DFT results

Compound & System & Method & Shortest bond from adsorbate N to surface Ru [Å] \\
\hline
HNEt2 adsorbed on bare Ru(0001) & non-dissociative adsorption, θ = 0.99 nm⁻² & vdW-DF2 & 2.39 \\